Formula  System  Functional  Remark  Relaxation volume at charge -1, Fermi level at the top of the valence band [Å3]  Relaxation volume of the defect with charge -1, electron chemical potential at the CBM [Å3]  dΔE_f/dε for (001) in-plane biaxial strain (positive in tension), q = -1, ε$_{F}$ = 0 at the VBM [meV/%]  ∂E$_{form}$/∂ε for [100] uniaxial loading with free lateral relaxation, tensile strain positive, charge -1, Fermi energy at the VBM [meV/%]
w-aluminium nitride  Ru atom occupying an Al lattice site (Ru$_\text{Al}$), lowest formation energy configuration for each q  r2SCAN  the spin is unsure; not checked against measurements  6.5  -0.2  -348  -124